r2SCAN-D4//ωB97X-D3(BJ) predicts that electron-impact ion-pair formation from gas-phase RuBr<sub>2</sub> giving RuBr⁺ and Br⁻ (remark: not checked against measurements) has a thermochemical threshold at 0 K of 8.24 eV.

B2GP-PLYP-D3(BJ)//ωB97X-D3(BJ) gives the gas-phase ion-pair formation e⁻ + C2F5CH=CH2 → C2F5⁻ + C2H3⁺ + e⁻ (parent molecule: 3,3,4,4,4-pentafluoro-1-butene) (remark: not checked against measurements) a thermochemical threshold at 0 K of 11.26 eV.

r²SCAN gives paired Rh and Si vacancies in rhodium silicide (RhSi) (P2<sub>1</sub>3) (remark: this method missed its lab check on diffusion in compounds) an effective formation energy at 300 °C and exact stoichiometry of 2.10 eV.

optB86b-vdW gives an antiparallel bilayer of HfSe2 on GaSe in AbbA CbA stacking (sites lettered from the bottom, anions in capitals, strained to a common lattice) (remark: not checked against measurements; sensitive to the choice of valence shells) a total energy relative to the AbbA BaC-stacked bilayer of -17.50 meV per unit cell and an interlayer distance between facing atomic planes of 3.086 Å.